First-principles data

Crystal; Symmetry; Case; Method; Remark; Result
tetragonal TiCo2Pt; P4/mmm; (001) in-plane biaxial strain of -1.5%; LDA (VWN); -; total magnetic moment per atom 0.43 Bohr magnetons per atom
Cd2Zn4SeS5; P1; +1% uniaxial strain along [001]; SevenNet-l3i5+D3(BJ) (machine-learned potential); -; "ΔE vs. the undeformed cell 0.418 meV/atom; tension-positive uniaxial stress 0.618 GPa"
monoclinic Cu2Te; C2/m; -; rVV10; -; volume 19.6 Å³ per atom
monoclinic Ba5SrS2Se4; C2/m; -; LDA; doubtful: it includes the strain energy of another functional's geometry; ΔH_mix relative to Ba3SSe2 (P-3m1) and Sr3SSe2 (P-3m1) 7.052 meV/atom
tetragonal AgCu5; P4/mmm; -; WC; -; density of electronic states g(E) within roughly 0.2 eV on either side of the Fermi level 0.294 states/eV per atom
ScV2Ga4; I4/mmm; -; SG4; -; volume 15.1 Å³ per atom
trigonal HfNb2Se6; P-31m; -; HSE06+D3(BJ); without LO-TO splitting; highest phonon wavenumber at q = 0 (without LO–TO splitting) 299 cm⁻¹
rhombohedral Mg3Pt3Ge; R-3m; -; PET-MAD-S 1.6 (machine-learned potential); -; volume 17.1 Å³ per atom